DFT results

When CH3Cl* → CH3* + Cl* on Co/Si-terminated CoSi2(110) is calculated with rev-vdW-DF2, the C-Cl bond length in the transition state (breaking bond) is 2.48 Å, the absolute value of the transition-state imaginary frequency, frozen slab is 283 1/cm, the net atomic Bader charges summed over the adsorbate in the transition state is -0.42 e and the zero-point energy contribution to the forward activation barrier is -0.11 eV.

We ran r²SCAN on migration of the helium interstitial in copper dialuminide (CuAl2) in I4/mcm, tetragonal (highest-lying saddle-point configuration for helium migration in the [001] direction, with 4 Al and 4 Cu beside the migrating atom) and found that its lower local-mode energy ħω_⊥ of helium transverse to the path (frozen host) is 55 meV and its ħω of He (stiffer of two modes perpendicular to the path, fixed host) is 55 meV.